Calculated properties

formula	space group	functional	remark	E_mix (ref. Ba₂LuAsO₆ and Sr₂LuAsO₆, both Fm3̄m) [meV per atom]
BaSrLuAsO6	F-43m	AM05	doubtful: the cell and its end members may not have kept one structure	4.928